a-Sn₀.₇₆Zn₀.₁₃Ge₀.₁₁O₁.₈₇ | r2SCAN+rVV10 (remark: a learned potential made the glass) | electronic dielectric constant 4.21 | static dielectric constant 14.3